| crystal | space group | case | functional | mean atomic volume [A^3/atom] |
|---|---|---|---|---|
| Zn2Sc2(CN2)5 | C2/m | - | PBE | 13 |
| ThOs2Si2 | #139 | - | r²SCAN | 17 |
| W4Al | I4/m | no spin | PBE | 16 |
| LaAsS | P4/nmm | - | r²SCAN | 24 |